compound & symmetry & case & theory & remark & result \\
\hline
Ga2 Pt1 Rh1 & P4/mmm & - & GGA-PBEsol & - & N(E) within ~0.2 eV of E$_{F}$ 0.441 states/eV per atom; Fermi-surface average of v$_{F}$ 5.561 10⁵ m/s; Drude ħω_p (rms average over x, y and z) 5.872 eV; free-carrier plasma energy in the ab plane 6.572 eV; c-axis Drude plasma frequency 4.133 eV; direction-averaged ρλ 9.847 10⁻¹⁶ Ω m² \\
GaAlPSb & I212121 & +1.8% shear strain between [100] and [001] & GGA-PBEsol & - & calculated minimum direct band gap 0.384 eV \\
Ge1 Nb2 Si3 Ta2 & Pm & ε$_{biax}$ = -0.75% in the (001) plane & TPSS & - & N(E) within ~0.2 eV of E$_{F}$ 0.374 states/eV per atom \\
GeBi2S2Te2 & R3m & - & r²SCAN & - & calculated bandgap energy 0.18 eV \\
CsCl-type LiAu & Pm$\bar{3}$m & - & GGA-PBE & - & mean atomic volume 15.4 Å^3/atom \\
Si1 Zr1 & Cmmm & - & r²SCAN & - & N(E) within ~0.2 eV of E$_{F}$ 0.420 states/eV per atom; Fermi-surface average of v$_{F}$ 4.750 10⁵ m/s \\
Ni3ZnSi & Pm-3m & - & SevenNet-0 (machine-learned potential) & - & mean atomic volume 16.2 Å^3/atom \\
Hg3 S1 Te2 & P3m1 & +1.5% uniaxial deformation along [0001] & Stillinger-Weber (force field) & without LO-TO splitting & highest Γ-point phonon frequency 320 cm^-1 \\